crystal	symmetry	case	functional	remark	result
SiO2-covered Si(001) (model #2)	-	Si atom (bonded to 1 H at 1.46 Å, 1 O at 1.66 Å and 2 Si at 2.37 to 2.38 Å; bonded to the added H; 2.6 Å into the Si from the interface) at a regular Si-Si bond with added H and Cl (charge 0; 1.0 Å into the Si from the interface) in a stack	PBEsol ΔSCF on HSE06 geometries	atoms' shifts narrowly missed their lab check; one small model of the interface; the frozen core made Si's shifts 12% too large in test molecules	ΔEB(Si 2p) relative to the same atom in the defect-free system -0.02 eV; Si 2p core-level shift in the initial-state approximation, with respect to the same atom in the absence of the defect -0.30 eV; Si 2p chemical shift due to final-state effects, relative to the same atom in the defect-free system 0.28 eV
wurtzite ZnO	P6_3mc, hexagonal	complex of zinc-site silicon and zinc-site copper, charge +1, atom: Si with 4 O at 1.63 to 1.67 Å, part of the defect	HSE06 ΔSCF on r2SCAN geometries	such values missed their lab check; the frozen core may make Si's shifts 10 to 20% too large	Si 2p core-level binding energy shift relative to substitutional Si on the Zn site in charge state +2 -0.60 eV